Computed values

Q: What does PET-OMat-S (machine-learned potential) give for monoclinic Sn2InSbSe5 (Cm, No. 8)?
A: The mixing energy relative to Sn2Sb2Se5 and Sn2In2Se5 in the Cm structure is 4.051 meV/atom.

Task: estimate the DFT (PBE) result for trigonal ordered Sc0.5In0.5N (P3m1, No. 156).
Answer: ΔHf -0.8 eV/atom

Q: What does DFT-LDA give for In substituting for Nb (site 1 of 4) in NbSSe (P3m1) (25% In) (remark: doubtful: the average over energy may be far from the value at the Fermi level itself, and can even change the other way)?
A: The DOS near EF (about ±0.4 eV) is 0.663 states/eV per atom.

Task: estimate the r2SCAN meta-GGA result for the rhombohedral ordered In0.5Al0.5P0.5Sb0.5 (11-20) surface (R3m, No. 160) (slab thickness = 8.5 Å).
Answer: average nearest-neighbor distance ⟨dNN⟩ 2.467 Å, film thickness measured between the outermost atomic centers 7.221 Å and minimum interatomic distance 2.308 Å